{"formula": "chlorinated rutile TiO2(110), with 2.6 terminal Cl and 2.6 bridging Cl per nm²", "case": "etch step *TiCl2 + *O + HF(g) + H2O(g) → *TiCl2-F + *O-H + H2O(g) (HF splitting its H-F bond over TiCl2 and O, with H2O as the proton's relay), at a site where one Ti atom starts bonded to O at 1.83, O at 1.84, O at 1.96, O at 2.01, Cl at 2.47, Cl at 2.50 Å, 1.15 nm² cell", "xc": "r2SCAN+rVV10", "remark": "includes the strain of a crowded layer; sensitive to the slab's thickness; the saddle covers only a later part of the step", "Bader atomic charge of the reacting titanium atom in the transition-state structure [e]": 2.32, "Bader atomic charge of the reacting fluorine atom in the transition-state structure [e]": -0.75}